[GGA-PBE] C2 Fe4 Ru1 Ti3 in P4/mbm: formation energy per atom = -0.28 eV atom⁻¹
[GGA-PBEsol] Nb2 Re1 W1 Zr2 in C2/m: formation energy per atom = -0.17 eV atom⁻¹
[GGA-PBE] Lu2In3Sn3 in Pmm2: formation energy per atom = -0.33 eV atom⁻¹
[DFT-LDA] ordered Na₀.₅Li₀.₅S in P6₃/mmc: formation energy per atom = -1.09 eV atom⁻¹
[MACE-MPA-0 (machine-learned potential)] FePtNi2 in Cmmm: formation energy per atom = -0.09 eV atom⁻¹
[r²SCAN] GeHfO2S in P4/mmm: formation energy per atom = -1.88 eV atom⁻¹
[PET-OMAD-S (machine-learned potential)] Zr3CN2 in C2/m, C2/m order with 50% unlike pairs: formation energy per atom = -1.67 eV atom⁻¹
[PBE+D3] ordered CaSe₀.₂₅Te₀.₇₅ in P4̄m2: formation energy per atom = -1.50 eV atom⁻¹
[PET-OMat-S (machine-learned potential)] Bi1 Ge1 Sb1 Te4 in R3m (remark: doubtful: it includes the strain energy of another functional's geometry): formation energy per atom = 0.01 eV atom⁻¹
[GGA-PBEsol] ordered Si₀.₅Ge₀.₅ in P3m1: formation energy per atom = 0.02 eV atom⁻¹
[GGA-PBE] Lu2 Ni1 Sn3 in P6₃/mmc: formation energy per atom = -0.37 eV atom⁻¹
[GGA-PBE] IrPtCu in P3m1 (remark: doubtful: it includes the strain energy of another functional's geometry): formation energy per atom = 0.06 eV atom⁻¹
[DFT-LDA] Cs1 Cu1 Se2 in Cmcm: formation energy per atom = -0.47 eV atom⁻¹
[MACE-MPA-0 (machine-learned potential)] Ce1 Li2 P2 in P4/nmm: formation energy per atom = -0.89 eV atom⁻¹
[GGA-PBEsol] Au1 Cs2 I6 Sb1 in P4/mmm: formation energy per atom = -0.92 eV atom⁻¹
[WC] N3 Ti1 V2 in I4/mmm (remark: doubtful: it includes the strain energy of another functional's geometry): formation energy per atom = -1.37 eV atom⁻¹
[PET-OMAD-S (machine-learned potential)] ordered Hf₀.₂₅Ti₀.₇₅Se₂ in P4̄3m: formation energy per atom = -0.82 eV atom⁻¹
[revPBE] Ni2 Pd1 in P3̄m1: formation energy per atom = 0.07 eV atom⁻¹
[PET-MAD-S 1.6 (machine-learned potential)] C1 Ge7 in P3m1: formation energy per atom = 0.34 eV atom⁻¹
[r²SCAN] ordered AlP₀.₅As₀.₅ in R3m: formation energy per atom = -0.69 eV atom⁻¹
[r²SCAN] Al1 B1 Li2 O6 Zr1 in R3m (remark: doubtful: it includes the strain energy of another functional's geometry): formation energy per atom = -2.70 eV atom⁻¹
[DFT-LDA] ordered Cd₀.₂₅Zn₀.₇₅O in P3m1 (remark: doubtful: it includes the strain energy of another functional's geometry): formation energy per atom = -1.54 eV atom⁻¹
[r²SCAN] Fe2 Ni1 in I4/mmm (remark: doubtful: it includes the strain energy of another functional's geometry): formation energy per atom = -0.05 eV atom⁻¹
[GGA-PBEsol] Nb1 Si4 Ti1 in F222: formation energy per atom = -0.67 eV atom⁻¹
[GGA-PBEsol] Ba2RuSnO6 in P4/mmm: formation energy per atom = -2.06 eV atom⁻¹
[PBE+D3+SOC] ordered Cd₀.₅Hg₀.₅Te in R3m: formation energy per atom = -0.22 eV atom⁻¹
[SevenNet-l3i5 (machine-learned potential)] C1 N2 Nb2 W1 in Pm: formation energy per atom = -0.49 eV atom⁻¹
[DFT-LDA] ordered HgS₀.₂₅Se₀.₃₇₅Te₀.₃₇₅ in Pm (remark: doubtful: it includes the strain energy of another functional's geometry): formation energy per atom = -0.10 eV atom⁻¹
[DFT-LDA] yttrium(III) nitride (YN) in P4/nmm (remark: doubtful: it includes the strain energy of another functional's geometry): formation energy per atom = -1.60 eV atom⁻¹; vs measured: YN (fcc, Fm-3m): formation enthalpy -71.5 kcal/mol (298 K)
[LDA+SOC] TaNbC2 in P-6m2 (remark: doubtful: it includes the strain energy of another functional's geometry): formation energy per atom = -0.54 eV atom⁻¹
[SevenNet-l3i5 (machine-learned potential)] Li1 Pt1 Si1 in F4̄3m: formation energy per atom = -0.59 eV atom⁻¹
[rVV10] In1 S3 Sb1 in C2/m (remark: doubtful: it includes the strain energy of another functional's geometry): formation energy per atom = -0.44 eV atom⁻¹